Computed values

Crystal  Symmetry  Theory  Result
Td-NbIrTe<sub>4</sub>  Pmn2<sub>1</sub>  r2SCAN+rVV10  density 8.28 g/cm³; energy above competing phases -25 meV/atom; cohesive energy 4.53 eV/atom; states at Fermi level 0.17 per eV per atom
tetragonal Ca<sub>16</sub>Al<sub>24</sub>Cr<sub>3</sub>NbO<sub>64</sub>  I-4  r²SCAN  density 2.65 g/cm³; energy above competing phases 46 meV/atom; cohesive energy 6.08 eV/atom; states at Fermi level 0.19 per eV per atom
trigonal Th<sub>4</sub>Os<sub>2</sub>I<sub>3</sub>  P-3m1  r2SCAN+rVV10  density 9.64 g/cm³; cohesive energy 6.14 eV/atom; states at Fermi level 0.52 per eV per atom
cubic Sr<sub>6</sub>UO<sub>8</sub>  Fm-3m  r²SCAN  density 5.49 g/cm³; energy above competing phases 63 meV/atom; cohesive energy 5.68 eV/atom